Calculated properties

Task: estimate the r2SCAN+rVV10 with HSE06 band edges result for a Ga₂O₃(011̄2) [R3̄c]/ZrO₂(110) [Fm3̄m] heterostructure.
Answer: valence band offset ΔE_v (positive if lower in the substrate) -0.66 eV and conduction band offset ΔE_c (positive if lower in the substrate) -1.02 eV
As measured, the interface of ZrO2 with Ga2O3 has a valence band offset of 0.3 eV (ZrO2's edge is the higher, single crystal, ZrO2 by ALD, XPS Kraut method) and a conduction band offset of 1.2 eV (ZrO2's edge is the higher, single crystal, ZrO2 by ALD, XPS Kraut method).